Computed values

[r2SCAN-L] Ti4SnS6Se4 [P3m1], at 0.5 GPa: mean density of states in a window of roughly ±0.4 eV centred on EF = 0.270 states/eV per atom
[GGA-PBEsol] Cr3Ge5Se2Te6 [Cm]: mean density of states in a window of roughly ±0.4 eV centred on EF = 0.333 states/eV per atom, spin polarization near the Fermi level = 82.04 %, highest spin magnetic moment among all atomic sites = 3.620 μ_B